DFT results

rev-vdW-DF2//r2SCAN+rVV10 run on otherwise hydrogen-terminated Si(110) surface, reaction SiH2Cl* + H* → SiH2* + HCl(g) (elimination from an adsorbed fragment; the group's Cl leaves with the other site's H, and its Si atom bonds to that site) at two bonded surface atoms (Si-SiH2Cl and Si-H), A = 1.25 nm² per surface cell (remark: not checked against measurements; a lower path may exist) finished: activation barrier = 2.69 eV, reverse barrier (from the adsorbed products) = 0.49 eV
rev-vdW-DF2//r2SCAN+rVV10 run on hydroxylated α-cristobalite SiO₂(101) (single silanols, 4.9 OH/nm²), reaction O-H* + TiI4 → O-TiI3* + HI (first ligand exchange), in-plane supercell area of 1.63 nm² (remark: r2SCAN+rVV10 missed its lab check on barriers) finished: activation barrier (from the adsorbed state) = 0.64 eV, transition-state energy (relative to the separated reactants) = 0.01 eV, reverse barrier (from the adsorbed products) = 0.70 eV, overall barrier (largest rise from any state to a later one, desorption included) = 0.64 eV